Computed values

Compound  System  Method  Remark  Result
a-Si3N4 surface bearing 4.3 NH2 groups and 4.3 NH groups per nm²  reaction OctSH → C8H17S* + H* (by S-H scission, opening one of the surface's Si-N bonds; OctSH = 1-octanethiol), 2.33 nm² supercell, gas pressure 10 Pa  transition-state theory on HSE06-D3(BJ)//r²SCAN+rVV10  r2SCAN+rVV10 missed its lab check on sticking probabilities; its edge-sharing tetrahedra may be unusually reactive; one patch of a glass that a learned potential made; the product can fall back, so it assumes a further step that takes 1 s; the slab has a lower form; with estimated vibrations  log10 of the site-normalised net rate (s⁻¹) at 150 °C, parallel reactions not considered -8.0; log10 of the site-normalised net rate (s⁻¹) at 250 °C, parallel reactions not considered -9.6; log10 of the site-normalised net rate (s⁻¹) at 350 °C, parallel reactions not considered -10.7; log10 of the site-normalised net rate (s⁻¹) at 450 °C, parallel reactions not considered -11.5
clean TiN (100) facet  reaction Mo(C6H6)2 → C12H11Mo* + H* (by C-H scission, on the surface's metal atoms) at a full inhibitor layer of acetylacetone (enol) (bound by Hacac → C5H7O2* + ½ H2; 3.4 per nm²), 1.78 nm² supercell, gas pressure 10 Pa  transition-state theory on r²SCAN+rVV10  not checked against measurements; a structure isn't fully relaxed; from a constrained structure, not a true saddle; its electronic state is in doubt; the final products' energy is unknown; with estimated vibrations  log10 of the site-normalised net rate (s⁻¹) at 150 °C, parallel reactions not considered -55.6; log10 of the site-normalised net rate (s⁻¹) at 250 °C, parallel reactions not considered -45.0; log10 of the site-normalised net rate (s⁻¹) at 350 °C, parallel reactions not considered -37.7
amorphous SiO2 surface bearing 4.1 OH groups per nm²  reaction Ru(PhEt)(Et-chd) → Ru(PhEt)* + Et-chd (with further changes of bonds; Ru(PhEt)(Et-chd) = (1-ethyl-1,4-cyclohexadiene)(ethylbenzene)ruthenium), 1.45 nm² supercell, gas pressure 10 Pa  transition-state theory on optB88-vdW//r²SCAN+rVV10  r2SCAN+rVV10 missed its lab check on sticking probabilities; a higher saddle may lie on the way; a lower path may exist; one patch of a glass that a learned potential made; other bonds change too; the adsorbed and transition states count from slightly different forms of the surface; the adsorbed product is no minimum; the products lie above the transition state; the slab has a lower form  log10 of the site-normalised net rate (s⁻¹) at 150 °C, parallel reactions not considered -4.3; log10 of the site-normalised net rate (s⁻¹) at 250 °C, parallel reactions not considered -1.8; log10 of the site-normalised net rate (s⁻¹) at 350 °C, parallel reactions not considered -1.8; log10 of the site-normalised net rate (s⁻¹) at 450 °C, parallel reactions not considered -1.8
amorphous HfO2 with 6.7 OH per nm²  reaction O-H* + Hf(MeCp)2Me(OMe) → O-Hf(MeCp)2Me* + MeOH (Hf(MeCp)2Me(OMe) = methoxo(methyl)bis(methylcyclopentadienyl)hafnium) at a full inhibitor layer of aniline (bound by aniline + OH* → C6H6N* + H2O; 4.2 per nm²), less one molecule per cell,, 1.19 nm² cell, gas at 10 Pa  transition-state theory on ωB97M-V//r²SCAN+rVV10  not checked against measurements; a surface atom is drawn up, over an unknown barrier; an unconfirmed saddle; one patch of a glass that a learned potential made; with estimated vibrations  log10 of the site-normalised net rate (s⁻¹) at 150 °C, parallel reactions not considered -17.1; log10 of the site-normalised net rate (s⁻¹) at 250 °C, parallel reactions not considered -14.6; log10 of the site-normalised net rate (s⁻¹) at 350 °C, parallel reactions not considered -12.9